As-doped 3C-SiC (F-43m) with 3.12% of the Si sites substituted (1.5×10²¹ cm⁻³), periodic array of neutral dopants, at the undoped r2SCAN lattice, no spin-orbit coupling / HSE06 on r²SCAN geometries (remark: not checked against measurements) / free-electron count per dopant: 1 / calculated intrinsic band gap of the host material: 2.223 eV
amorphous InGaZnO4, O atom (bonded to 1 In, 1 Ga and 2 Zn; to 1 In, 1 Ga and 1 Zn without the defect; 3.79 Å from the defect) at an O vacancy (charge +2; the missing O was bonded to 1 In, 1 Ga and 1 Zn; nearest metals In at 2.1 Å, Ga at 2.3 Å, Zn at 2.4 Å, In at 3.0 Å and In at 3.4 Å) / r2SCAN meta-GGA (remark: not checked against measurements; a learned potential made the glass; without the cell's charged background, about 0.2 eV higher per unit of positive charge; with the core hole its sign may differ) / O 1s BE shift (initial state only) vs. mean O BE of the defect-free film: 0.22 eV / defect-induced initial-state shift in the O 1s binding energy of the same atom: -0.05 eV
Al(Me-amd)(CH3)2 adsorbed on Ni(111), Me-amd: N,N'-dimethylacetamidinate / rev-vdW-DF2 / shortest adsorbate-to-substrate Al–Ni bond distance: 2.52 Å / shortest adsorbate-to-substrate N–Ni bond distance: 1.94 Å / Al-C bond length of the adsorbed species: 2.00 Å / Al-N bond length of the adsorbed species: 2.06 Å / maximum C-N bond length within the adsorbate: 1.48 Å / C–C bond length in the adsorbate: 1.50 Å
clean (110) surface of molybdenum, reaction C4H9S* + H2O → BuSH + OH* at a full inhibitor layer of butanethiol (bound by BuSH → C4H9S* + ½ H2; 5.9 per nm²), 1.54 nm² cell / r²SCAN+rVV10 / Bader charge of the reacting S atom at the transition state: -0.54 e / Bader charge of the reacting O atom at the transition state: -1.22 e / Bader charge of the reacting H atom at the transition state: 0.42 e